DFT results

crystal & symmetry & system & functional & remark & result \\
\hline
gaseous triethylborane (BEt3) & - & B atom (bonded to 3 C), isolated molecule & r2SCAN on r2SCAN+rVV10 geometries & - & Q$_{Bader}$ of B (ground state) 1.98 e; Bader charge on B in the core-hole state, including the charge of the hole 0.13 e \\
Cu & Fm-3m, no. 225 & brittle cleavage on a (111) plane containing an interstitial boron layer, Γ_B = 4.52 nm⁻² (1 per 4 primitive 2D cells), cell charge q = 0, cleavage between atomic planes spaced by 2.06 Å, pre-cleavage state with B in the host & r²SCAN & - & Bader charge on B -0.23 e; shortest B-Cu interatomic distance 1.955 Å; out-of-plane expansion at the sheet 0.38 Å \\
bare Ir(111) & - & B atom (in BCl2; bonded to 2 Cl, and to Ir of the surface) of reacted BCl3 (split into BCl2 (on Ir) and Cl (on Ir)), coverage 0.98 per nm² & r2SCAN on r2SCAN+rVV10 geometries & other products may be lower & Q$_{Bader}$ of B (ground state) 1.40 e; Bader charge on B in the core-hole state, including the charge of the hole 0.18 e; Bader electrons gained by the adsorbate upon core-hole creation (overestimates the charge transfer) 1.29 \\
h-BN & - & substitutional oxygen on the nitrogen site, experimental lattice constants, q = +1 & r²SCAN & - & ⟨q$_{Bader}$⟩ over 3 B atoms at 1.5 Å from the defect centre 2.24 e; ⟨q$_{Bader}$⟩ over 6 N atoms at 2.5 Å from the defect centre -2.22 e; ⟨q$_{Bader}$⟩ over 3 B atoms at 2.9 Å from the defect centre 2.23 e; ⟨q$_{Bader}$⟩ over 2 B atoms at 3.3 Å from the defect centre 2.22 e; Q_N (Bader, single atom at r = 3.6 Å from the defect centre) -2.22 e \\
Ta-site B in amorphous Ta$_{50}$Si$_{20}$N$_{30}$ & - & site-averaged & r²SCAN & a learned potential made the glass & Bader charge of B 0.30 e; V$_{B}$(B) 8.0 Å³; μ(B) 0.0 μ_B; shortest interatomic distance from B 1.46 Å \\
α-cristobalite SiO$_{2}$(101) surface with 4.9 single silanol groups per nm² & - & B atom (bonded to 3 Cl, and to O of the surface) of intact adsorbed BCl3, 0.61 nm⁻² coverage & r2SCAN on r2SCAN+rVV10 geometries & - & Q$_{Bader}$ of B (ground state) 2.12 e; Bader charge on B in the core-hole state, including the charge of the hole 0.85 e; Bader electrons gained by the adsorbate upon core-hole creation (overestimates the charge transfer) 0.34 \\
Al$_{3}$Ti & I4/mmm, no. 139 & interstitial boron ($\mathrm{B_{i}}$) diffusion, highest TS for 3D diffusion, B coordination: 5 Al + 1 Ti, off-lattice host Al & r²SCAN & - & Bader charge on B -2.42 e; volume of the B atom's Bader basin 18.5 Å³ \\
adsorbate-free W (110) facet & - & B atom (bonded to 4 H and B) of intact adsorbed B2H6, 0.88 nm⁻² coverage & r2SCAN on r2SCAN+rVV10 geometries & partly dissociated, with a bond stretched by over 18%; at best metastable, as a reacted form is lower & Q$_{Bader}$ of B (ground state) 1.77 e; Bader charge on B in the core-hole state, including the charge of the hole -0.24 e; Bader electrons gained by the adsorbate upon core-hole creation (overestimates the charge transfer) 0.79 \\
beta-Si3N4 & P63/m & B on Si's site next to Ge on Si's site, charge -1, atom: B with 4 N at 1.58 to 1.64 Å, part of the defect & r²SCAN & - & QTAIM atomic charge of B in the ground state 2.26 e \\
baddeleyite-type HfO$_{2}$ & - & boron interstitial, charge +1, atom: B with 2 O at 1.41 to 1.43 Å and 3 Hf at 2.45 to 2.67 Å, part of the defect & r²SCAN & - & QTAIM atomic charge of B in the ground state 1.10 e \\
AlAs & F-43m, no. 216 & Al-site B at the (111) ISF, defect charge of 0 & r²SCAN & - & Bader charge on B at the site closest to the fault plane 0.28 e; d$_{min}$(B–X) at the site nearest the fault plane, X = any neighboring atom 2.175 Å; Bader charge on B in the bulk-like region far from the fault 0.27 e; d$_{NN}$(B) far from the fault 2.176 Å; ΔV$_{rel}$ at a site remote from the fault plane -20.8 Å³ \\
AlRh & Pm-3m, no. 221 & interstitial boron ($\mathrm{B_{i}}$) diffusion, at the top of the highest barrier on the 3D diffusion pathway, 2 Al and 4 Rh neighboring B & r²SCAN & - & Bader charge on B -1.08 e; volume of the B atom's Bader basin 10.2 Å³ \\